DFT results

[r²SCAN] V3FeN4(10-14) slab in #194: work function Φ = 4.12 eV
[r²SCAN] Ti3BO(810) slab in #62: work function Φ = 3.34 eV
[r²SCAN] TaFeSi2 in Pbam, (021) surface: work function Φ = 4.66 eV
[r²SCAN] V2C(0001) slab in #164: work function Φ = 4.77 eV